Simulation summary

Calculations on ordered Hf0.8Ti0.2Zn (space group P4/mmm) with r²SCAN yield an energy of formation of -0.23 eV per atom.
With r²SCAN, we obtain for O incorporated on the N sublattice in W2N (ditungsten nitride) (space group P63/mmc) (1-in-8 replacement) a density of states within about 0.4 eV of the Fermi level of 0.530 states/eV per atom.
Calculations on a sheet of FePb2C6N6 (space group P-3) (layer count 1) with rVV10 yield an ionization potential of 4.46 eV.
Calculations on Ni2SnAs (space group Pmmn) with PBEsol yield a density of states within about 0.4 eV of the Fermi level of 0.518 states/eV per atom.
Calculations on the (11-20) facet of Cs2Y2S3Te (space group P3m1) (film 6.2 angstroms in thickness) with PBEsol yield a surface energy of 0.56 J/m².
With r²SCAN, we obtain for the (110) facet of Ir3Co4Pt (space group P4mm) (film 7.5 angstroms in thickness) a density of states within about 0.2 eV of the Fermi level of 0.971 states/eV per atom, a spin polarisation near the Fermi level of -37.03 % and a largest spin moment on one atom of 2.187 μB.
With vdW-DF2, we obtain for the (010) facet of AuSnSbTe3 (space group P21/m) (film 8.6 angstroms in thickness) an electron affinity of 4.20 eV.
Calculations on the (010) facet of Pt2GeSi2 (space group P21/m) (film 7.2 angstroms in thickness) with HSE06 (remark: doubtful: it includes the strain energy of another functional's geometry) yield a surface energy of 1.44 J/m².
With r2SCAN+D3(BJ), we obtain for CsLiCuAgBr4 (space group C2) a theoretical band gap of 2.61 eV.
Calculations on Pd2AuAg2In2 (space group C2/m) with MACE-MPA-0 (machine-learned potential) yield a volume of 18.4 Å³ per atom.
Calculations on Fe incorporated on the Mn sublattice (site 1 of 2) in ZnMnSiO5 (space group P-1) (1-in-4 replacement) with vdW-DF2 (remark: not the ground state) yield a net spin moment of the cell of 13 μB and a largest spin moment on one atom of 3.055 μB.
Calculations on a neutral Zn vacancy (6-fold site) in MgCu6Zn6 (space group P6/mmm) (39-atom cell) with vdW-DF3-opt1 yield a density of states within about 0.4 eV of the Fermi level of 0.298 states/eV per atom.